DFT (PBEsol) predicts that SrGd2NiO5 (space group Immm) has an average volume per atom of 13.2 Å^3/atom.